[RPBE] diamond-cubic Ge (Fd-3m), Al on Ge's site next to N on Ge's site, at the measured lattice, charge 0, C3v symmetry, local vibrational mode: the 2nd highest of 4, 2-fold degenerate: harmonic mode frequency ω (64-site supercell, Brillouin zone sampled at one point) = 391 1/cm
[r2SCAN+rVV10//rev-vdW-DF2] elementary step HCHO* ⟶ CH2* + O* on a Ru(0001) surface precovered with 2,3-dimethylbutadiene at 1.3 nm⁻², 1.59 nm² cell, dmbd: 2,3-dimethylbutadiene (remark: the same calculation in rev-vdW-DF2 missed its lab check on clean surfaces' barriers; any barrier to entering the layer is left out): transition-state energy referenced to the vapour-phase reactant = -0.69 eV
[GGA-PBEsol] nickel monosilicide (Pnma), random distribution of Cl on the Si sublattice, 12% of Si sites, equivalent to 6.2 per 100 total lattice sites: minimum Cl–Cl nearest-neighbor distance = 2.95 Å, smallest separation between any chlorine atom and its nearest silicon neighbour = 2.79 Å, smallest separation between any chlorine atom and its nearest nickel neighbour = 2.15 Å, minimum Si–Si nearest-neighbor distance = 2.53 Å, smallest separation between any silicon atom and its nearest nickel neighbour = 2.20 Å, minimum Ni–Ni nearest-neighbor distance = 2.35 Å
[PBEsol (partly with r2SCAN force constants) + T-matrix] alpha-alumina (R-3c), Ga_Al defect, neutral charge state (remark: not checked against measurements): minimum resonant phonon-scattering frequency, sharp or broad, from the phase shifts δ(ω) = 5.7 THz
[HSE] zinc-blende gallium arsenide, Cl_As defect, total spin moment of 0 μB in the +2 charge state and 1 μB in the +1 charge state (remark: one charge is never the lowest (negative U); such energies were too low in their lab check): vertical optical ionization energy, electron to the conduction band, initial charge state +1 = 0.58 eV, vertical luminescence energy for valence-band hole capture, initial defect charge +1 = 0.77 eV
[r²SCAN] Zr at the coincidence interface of Cu(111) with Ti(0001), one solute atom per 0.66 nm², matched at 4:3 surface cells, rotated by 30°, Ti strained by -0.6% and -0.6% (remark: not checked against measurements; an idealized interface, with no sites tried inside the Ti; the conductor would break within itself first): free-surface segregation energy E_seg (substitutional site in bulk Cu → Ti fracture surface, negative if bound) = 0.35 eV
[RPBE//rev-vdW-DF2] the reaction Rh(CO)* → Rh* + CO* on Si-terminated MnP-type RhSi(011) (axes b < a < c) precovered with 15.2 Si per nm², 1.58 nm² cell (remark: the surface itself rearranges; the top lies below the separated reactants or products): intrinsic activation energy of the surface step, from the adsorbed reactant = 1.03 eV, reverse activation energy relative to the separately adsorbed products = -0.38 eV
[HSE06 on r2SCAN geometries] a-InGaZnO (In:Ga:Zn = 1:3:6), O atom (bonded to 3 Zn at 1.86 to 1.89 Å), defect-free, melt-quenched sample 7 (remark: such values missed their lab check; a learned potential made the glass): ¹⁷O NMR quadrupolar coupling parameter C_Q = 4.54 MHz
[r²SCAN] Ti3AlC(001)/a-HfO2/Ti3AlC(001) MIM structure, added O atom (bonded to 1 Al at 1.84 Å and 4 Ti at 2.03 to 2.08 Å; 4.0 Å into the electrode from the electrode's outer plane) at interstitial O (4.0 Å into the electrode from the electrode's outer plane) in a stack (remark: one small model of the interface; the stack's own moments are left out): ground-state net Bader charge on the oxygen atom = -1.62 e
[r²SCAN] amorphous gallium zinc oxide (Ga:Zn = 1:1 in atomic ratio) with interstitial oxygen (remark: a learned potential made the glass; not checked against measurements; a lower hop is often missed): standard deviation over sites of the lowest single-hop barrier (charge -2, the spare oxide ion moves on) = 0.35 eV
[r2SCAN-D4//ωB97X-D3(BJ)] gas-phase adduct of InCl3 with CH3CH2OH preceding protonolysis to In(CH3CH2O)Cl2 and HCl, singlet spin state (remark: not checked against measurements): enthalpy relative to the separated reactants at 298 K = -98.3 kJ mol⁻¹
[rev-vdW-DF2] otherwise hydrogen-terminated Si(110) surface, band of the antisymmetric C-H stretch of CH3 bonded to Si (2 modes per cell) at the reacting site after the step SiH3CH3(g) → SiH2CH3* + H* (at two bonded surface atoms (bare Si and bare Si)), 1.3 nm² supercell (remark: not checked against measurements; the product may have lower forms): out-of-plane IR intensity per cell = 2.5 km/mol
[LDA] an antiparallel bilayer of MgCl2 on ZrS2 in AbC AcB stacking, sites lettered from the bottom, anions in capitals, strained to a common lattice (remark: not checked against measurements): absolute VBM position (referenced to the vacuum above) = -6.352 eV, vacuum-aligned CBM (top-side vacuum reference) = -5.466 eV
[rev-vdW-DF2] bare tetragonal SrTiO3(001), TiO2-ended, ordered monolayer of the amine C10H6F17N (R-NH2 → RNH2*, R = 1H,1H,2H,2H-perfluorodecyl), areal density 2.2 nm⁻², 2-molecule supercell (remark: this kind of calculation missed its lab check): molecular layer thickness, taken as the vertical distance from the uncoated surface's top atom to the layer's top atom, H not counted = 9.9 Å
[rev-vdW-DF2] C54-TiSi2(111) surface step SiH2I2(a) → SiH2I(a) + I(a) (Si-terminated, 4.4 CH3CH(CH3)O/nm² preadsorbed), 1.36 nm² surface supercell (remark: this method missed its lab check on clean surfaces' barriers; the layer has a lower arrangement that the search missed; the surface itself rearranges; counts from the reactant's rearranged layer; the top may be too high, as its layer is in a higher form than the reactant's; the search may have missed a lower arrangement of the layer; getting through the layer probably has a higher barrier; no saddle, and the path may rise further): barrier along the proposed path, relative to the gas-phase reactant = 0.88 eV
[HSE] O interstitial at the SiO2/Si0.75Ge0.25(001) interface (Si0.75Ge0.25 strained to Si), 2.5 Å into the Si0.75Ge0.25 from interface 1, bonded to 2 Si at charge 0, Fermi level at the VBM of Si0.75Ge0.25, against O2 molecules (remark: one site in one model; not converged with the cell's size; not checked against measurements): formation energy (q = 0) = -3.14 eV
[HSE06-D3(BJ)//r2SCAN+rVV10 with a CCSD(T) cluster correction] (101) surface of α-cristobalite SiO2 with 4.9 F/nm², etch step (*O)2SiF2 + Cl(g) → (*O)SiClF2 + *O• (Cl• breaking the Si-O back bond, from the Si side; once the site has reacted with 1 HF), surface unit cell of 1.63 nm² (remark: this method missed its lab check on barriers; semilocal DFT tends to lower or remove radicals' barriers; without the halogen atom's spin-orbit coupling): E_TS relative to the separated reactants = 1.94 eV
[r²SCAN] amorphous Ga-Zn oxide (Ga:Zn = 5:1), O atom (bonded to 3 Ga at 1.82 to 1.93 Å), defect-free, quenched sample 7 (remark: such values missed their lab check; a learned potential made the glass): ¹⁷O NMR quadrupolar coupling parameter C_Q = 6.38 MHz, η_Q = 0.14
[r2SCAN on r2SCAN+rVV10 geometries] hydroxylated w-ZnO(0001) with a bridging OH coverage of 5.6 nm⁻², surface O atom (bonded to H and 2 Zn; 0.1 Å above the adsorbate-free surface's top heavy atom; one of 2 alike) beside the adsorbed product of the step O-H* + Sn(tBu)(NMe2)3 → O-Sn(tBu)(NMe2)2* + HNMe2, at a coverage of 0.92/nm² (remark: the slab has an unscreened polarization field; the product may have lower forms): net Bader charge of the oxygen atom in the ground state = -1.27 e, net Bader charge of the core-ionized oxygen atom, core-hole charge included = -0.81 e
[r²SCAN] Cr-substituted GaN in the rocksalt structure (Cr cation-site fraction 16.7%), fully relaxed Ga40Cr8N48 supercell, one special quasi-random structure (remark: not checked against measurements; an electronic state is unsure): a-axis lattice constant = 4.213 Å
[HSE] N substituting for O, with F added, near the a-SiO2/a-InGaZnO4 interface, d_int = 3.0 Å (in a-InGaZnO4, from interface #1) (remark: one site in one model; its depth differs with its charge): total spin magnetisation in charge state +1 = 1 μ_B, maximum on-site spin moment from Hirshfeld partitioning, on N, charge state +1 = 0.71 μ_B
[LAK on r2SCAN geometries] non-crystalline In-Zn oxide of metal composition In:Zn = 1:2, Zn atom (neighbours O at 1.97, 1.98, 1.98 and 2.01 Å; nearest metal Zn at 2.90 Å; 3.42 Å from the defect) at interstitial H (charge +1; as a hydroxyl; nearest metals Zn at 2.3 Å, In at 2.5 Å, In at 2.6 Å, In at 2.8 Å and In at 2.9 Å) (remark: such values missed their lab check; a learned potential made the glass): QCC C_Q for Zn-67 = 8.7 MHz, η_Q = 0.71
[DD-r2SCAN] monoclinic hafnium oxide, (F_O–Lu_Hf) defect complex, on O bonded to 3 Hf at 2.08 Å on average, magnetization 0 μB per cell at charge 0 and 1 μB per cell at charge -1 (remark: depends on the cell's size; the host also self-traps holes; such values missed their lab check): vertical luminescence energy for valence-band hole capture, initial defect charge -1 = 5.04 eV
[ωB97M-V//ωB97X-D3(BJ)] gas-phase dissociation Cu(thd)2⁻ → Cu(thd) + thd⁻, thd: 2,2,6,6-tetramethyl-3,5-heptanedionato (remark: not checked against measurements): dissociation energy at 0 K = 1.79 eV
[HSE] monoclinic zirconia, (Cl_O–F_i) defect complex, charge -1, spin 1/2, on the O site with 3 Zr at a mean 2.09 Å, about C1 symmetry, nucleus: F with 3 Zr at 2.14 to 2.56 Å and 1 O at 2.29 Å, part of the defect, 3.37 Å from the atom with the most spin (remark: in a test radical the isotropic part was over 25% off the all-electron value): isotropic part of the fluorine-19 hyperfine coupling = 18.8 MHz, axial component b of the fluorine-19 hyperfine interaction (A∥ = a_iso + 2b) = 5.41 MHz
[r2SCAN-D4//ωB97X-D3(BJ)] protolytic elimination of HF from WO(OH)2F2 + H2O to form WO(OH)3F in the gas phase (remark: the same calculation in ωB97M-V missed its lab check on transition metals' reaction enthalpies): ΔH of reaction at 298 K = 31.4 kJ mol⁻¹
[ωB97M-V//r2SCAN+rVV10] (001) facet of SnF4, reaction Sn* + 4 F* + 3 C2H6(g) → Sn vacancy + SnF(C2H5)3(g) + 3 HF(g) at a top Sn atom (originally bonded to 6 F), surface unit cell of 1.65 nm² (remark: r2SCAN+rVV10 missed its lab check on which materials etch): overall reaction energy, normalized per atom removed = 6.26 eV
[ωB97M-V/SMD//B3LYP-D4] transition state for hydrolytic cleavage of the Ga-N bond of the GaCl2(H2O)-NHGa(OH)2(H2O) cluster of GaN under acid attack by H3O⁺ in water, 3 further explicit waters, etchant at 1 mol/L, hydrolysis; at this point: Ga-N breaks: bond order (Wiberg) of the Ga–N linkage to the departing fragment = 0.06, IAO partial charge of the central Ga = 1.05 e, IAO atomic charge on the departing N atom = -0.99 e
[PBE0-D3(BJ) on r2SCAN+rVV10 geometries] amorphous organosilicate dielectric (SiCOH) averaging 0.33 methyl groups per silicon atom (simulated as Si30C10O55H30), reaction Si-CH3 + CH3OH → Si-OCH3 + CH4 of one molecule with one Si-CH3 bond, single typical bond, r = 1.83 Å, target Si (O 1.61, O 1.63, O 1.65, C 1.83 Å), departing C (3 H, 1 Si, at 110°, 111°, 112° to the bond) (remark: the same calculation in r2SCAN+rVV10 missed its lab check on reaction energies; the glass is a bond-switching model): ΔE_r (free gas + empty glass → reacted glass + free gaseous byproduct, < 0 if favorable) = -1.13 eV
[r²SCAN] iridium monosilicide (Pnma), Al_Ir defect (remark: not checked against measurements): defect formation energy of dissolved Al, chemical potentials fixed by bulk Al and bulk Ir = 0.43 eV
[HSE06 on r2SCAN geometries] a-InGaZnO (In:Ga:Zn = 5:1:3), O atom (bonded to 4 In; 3.68 Å from the defect) at interstitial H (charge +1; as a hydroxyl; nearest metals In at 2.5 Å, Ga at 2.5 Å, Zn at 2.9 Å, In at 2.9 Å and In at 3.1 Å) (remark: such values missed their lab check; a learned potential made the glass; includes a lasting rearrangement of the glass): ¹⁷O NMR quadrupolar coupling parameter C_Q = 3.67 MHz
[ωB97M-V/SMD//B3LYP-D4] aqueous Ti–N bond cleavage by H2O2 (O–O bond intact) in the Ti(OH)3-NHTi(OH)3 cluster model of an oxidized titanium nitride surface, microsolvated by 3 extra waters, 1 mol/L etchant, metal binds the entering ligand first (remark: this method missed its lab check; the metal has fewer neighbors than in many solids, so may react far more easily than its film; the metal may hold too few waters; ωB97M-V's barriers on metals are below measured ones; forms with a further bridge, which can be much lower, were left out): ΔG‡(25 °C, largest rise from reactants or any earlier minimum) = 31.6 kJ mol⁻¹, per-bond log10 TST rate (rate in s⁻¹) for 1 M etchant at T = 25 °C = 7.2